Computed values

B1WC run on Mg3SSeTe (Cm) finished: theoretical band-gap energy = 2.80 eV
HSE06+D3 run on Ti3TeO5 (P31m) finished: theoretical band-gap energy = 2.55 eV
PBE0+SOC run on BaSrTiSe₄ (P2₁/m) finished: theoretical band-gap energy = 3.33 eV
HSE06 run on ordered Sc₂Se₁.₇₅S₁.₂₅ (C2) finished: theoretical band-gap energy = 1.42 eV
PBEsol run on ordered Ga₀.₂In₀.₈As (Imm2) finished: theoretical band-gap energy = 0.00 eV; vs experiment: Ga0.2In0.8As (alloy, F-43m): band gap = 0.51 eV (film, 300 K, direct; epitaxial single crystal on (100) GaAs, n = 1e17-1e18 cm-3, electroreflectance)
HSE06 run on HfTi₂GeO₈ (Cmm2) finished: theoretical band-gap energy = 3.29 eV
optB88-vdW run on Hf2AlC (R3m) finished: theoretical band-gap energy = 0.00 eV
RS-DDH run on AgF₂H (P6₃/mmc), strained +1.5% in shear between [1-100] and [0001] finished: theoretical band-gap energy = 6.16 eV